Formula & Symmetry & Theory & Remark & Magnetic moment per atom [μ_B/atom] \\
\hline
NbTl3S4 & Fdd2, No. 43 & r2SCAN+rVV10 & - & 0.00 \\
GaAuPd2 & P4/mbm, No. 127 & r2SCAN meta-GGA & - & 0.00 \\
Zr13Lu6N20 & R-3m, No. 166 & r2SCAN meta-GGA & - & 0.00 \\
DyRuGeSi & P21/m & r2SCAN meta-GGA & 4f moments left out & 0.00 \\
ZnMgSi2P4 & I-4, No. 82 & r2SCAN meta-GGA & - & 0.00 \\
LiSiB & P-6m2, No. 187 & r2SCAN meta-GGA & - & 0.00 \\
V3NiO6 & R3, No. 146 & r2SCAN meta-GGA & - & 0.30 \\
scheelite-type WBaO4 & I4_1/a, No. 88 & r2SCAN+rVV10 & - & 0.00 \\
LaAg2AlS4 & I222 & r2SCAN+rVV10 & - & 0.00 \\
Pd8GeTe & P-4 & r2SCAN+rVV10 & - & 0.00 \\
corundum-type V2O3 & R-3c, No. 167 & SCAN & the magnetic order is undecided & 0.00 \\
Sr9As16Te9 & Pmn2_1, No. 31 & r2SCAN+rVV10 & - & 0.00 \\
CrAlO3 & P6_3/mmc, No. 194 & r2SCAN meta-GGA & - & 0.00 \\
BPSeS2 & P-1, No. 2 & r2SCAN+rVV10 & - & 0.00 \\
Cu6LiO8F & R3m, No. 160 & r2SCAN meta-GGA & - & 0.12 \\
Ga2MgTe4 & R-3m, No. 166 & r2SCAN+rVV10 & - & 0.00 \\
Be2Sr3Ba3O8 & P1, No. 1 & r2SCAN meta-GGA & - & 0.00 \\
SrAs2O6 & P-31m, No. 162 & r2SCAN meta-GGA & - & 0.00 \\
Sn7Al5Ti18N9 & Amm2, No. 38 & r2SCAN meta-GGA & - & 0.00 \\
Cu2HgSnTe2Se2 & C2 & r2SCAN+rVV10 & - & 0.00 \\
VZr6GdO16 & P1, No. 1 & r2SCAN meta-GGA & the magnetic order is undecided & 0.29 \\
Sc2LaO4 & Cmcm, No. 63 & r2SCAN meta-GGA & - & 0.00 \\
GaNi2CoTi2 & P-3m1, No. 164 & r2SCAN meta-GGA & - & 0.00 \\
Ta2O5 & Fm-3m, No. 225 & HSE06 hybrid DFT & - & 0.00 \\
Cu3La & Pmma, No. 51 & r2SCAN+rVV10 & - & 0.00 \\
BiCoWTa & Cmcm, No. 63 & r2SCAN meta-GGA & - & 0.00 \\
Bi2LaSe & Cmcm, No. 63 & rev-vdW-DF2 & - & 0.00 \\
BiAs3O6 & P-1, No. 2 & r2SCAN+rVV10 & - & 0.00 \\
W11CrAl8O48 & P2, No. 3 & r2SCAN meta-GGA & - & 0.00 \\
Ga3IrRu & I4mm, No. 107 & r2SCAN meta-GGA & the magnetic order is undecided & 0.02 \\
rock-salt CdS & Fm-3m & DFT (PBEsol) & - & 0.00 \\
K2LaSb3O10 & I41/amd & r2SCAN meta-GGA & - & 0.00 \\